Simulation summary

CCSD(T)//PBE0-D3(BJ) gives the gas-phase reaction LaCl3(SMe2) → LaCl3 + Me2S (remark: not checked against measurements) a bond dissociation energy at 298 K (as an enthalpy) of 104.1 kJ mol⁻¹.
HSE06 hybrid DFT predicts that an O vacancy (charge +1; the missing O was bonded to 1 In and 3 Zn; nearest metals In at 2.1 Å, Zn at 2.2 Å, Zn at 2.5 Å, Zn at 2.7 Å and Zn at 3.3 Å) in amorphous InGaZnO_x (In/Ga/Zn molar ratio 3/1/1) (remark: not checked against measurements; a learned potential made the glass; it may ionize in a larger cell) has an energy relative to the average of the two neighboring charge states (positive if this form is never stable) of 0.22 eV.
ωB97M-V//r2SCAN+rVV10 predicts that the reaction [C4H7O2]* + HfCl4 → Cl* + [C4H7O2]HfCl3 at a full inhibitor layer of butanoic acid (bound by nPrCOOH + OH* → C4H7O2* + H2O; 3.4 per nm²) on amorphous SiO2 with 4.1 OH per nm² (1.45 nm² cell) (remark: not checked against measurements; one patch of a glass that a learned potential made; the slab has a lower form) has a reaction energy from the separated reactants to the adsorbed products of -1.37 eV.
r2SCAN+rVV10 gives bis(ethylbenzene)molybdenum adsorbed on a full inhibitor layer of ethanol (bound by EtOH → C2H5O* + ½ H2; 6.7 per nm²), less one molecule per cell, on clean W(110) surface (simulation cell cross-section 1.48 nm²) (remark: a better pose may have been missed; the reference layer relaxed to a lower form) a nearest-neighbour distance from the molecule's C to inhibitor H of 2.68 Å, a vertical position of the precursor's Mo atom relative to the topmost non-hydrogen atom of the unperturbed layer, positive above of 4.0 Å and a total Bader charge of the adsorbed molecule of 0.02 e.
r2SCAN+rVV10 predicts that C in No. 194 (graphite-like structure, under pure shear stress on (0001) along [1-100]) has a stiffness of the softest long-wavelength acoustic mode at a shear strain of 6.1% of 1.9 GPa.
r2SCAN meta-GGA predicts that interstitial Cl in amorphous Ga-Zn oxide (Ga:Zn = 1:5) (at a site where it rests at charge -1 as a chloride ion, with Cl bonded to Zn at 2.33 Å, Zn at 2.46 Å, Zn at 2.58 Å, Fermi level at the conduction band minimum, against ½Cl2) (remark: a learned potential made the glass; not checked against measurements; one site in one model; includes a lasting rearrangement of the glass) has a defect formation energy E^f[X^q] for q = -1 of -1.32 eV.
optB86b-vdW predicts that a bilayer of WSSe (S-W-Se from the bottom) on MoSSe (Se-Mo-S from the bottom) in AbA CaC stacking (sites lettered from the bottom, anions in capitals, strained to a common lattice) (remark: not checked against measurements; sensitive to the choice of valence shells) has a total energy referenced to the AbA BcB-stacked structure of -1.18 meV per unit cell and an interlayer distance between facing atomic planes of 3.009 Å.
rev-vdW-DF2 gives Ru(EtCp)2 adsorbed on Ru(0001) precovered with 0.6 (EtCp) per nm² (1.59 nm² cell) a net charge of the adsorbed species by Bader analysis of -0.04 e, a ΔΦ (after minus before adsorption) of -0.77 eV and a maximum harmonic vibrational wavenumber of the adsorbate of 3147 cm⁻¹.